Simulation summary

We ran PBEsol on ZnAlAsSe [R3m] and found that its elastic constant C$_{13}$ is 37.81 GPa, its elastic constant C$_{33}$ is 129.1 GPa, its elastic constant C$_{44}$ is 30.13 GPa, its VRH Poisson's ratio is 0.285, its polycrystalline longitudinal sound velocity is 5.016 km/s and its transverse sound velocity v$_t$ of the polycrystalline aggregate is 2.752 km/s.
We ran r2SCAN on Gd2Pd6In [P-3m1] and found that its elastic constant C$_{13}$ is 95.68 GPa, its elastic constant C$_{33}$ is 138.2 GPa, its elastic constant C$_{44}$ is 11.72 GPa, its maximum local spin moment is 7.092 Bohr magnetons, its VRH Poisson's ratio is 0.404 and its polycrystalline longitudinal sound velocity is 3.785 km/s.